DFT results

HSE06 predicts that beta-Ti has a theoretical E_g of 0.00 eV. In experiments on it, the band gap is 0 eV (β (bcc), metallic, no gap). HSE06 predicts that the (100) surface of ZrS2 (P21/m) (4.8 Å film) has a theoretical E_g of 1.77 eV. Experimentally, bulk ZrS2 (phase not stated) has a band gap of 1.68 eV (single crystal, 298 K, indirect, E perpendicular to c, optical transmission).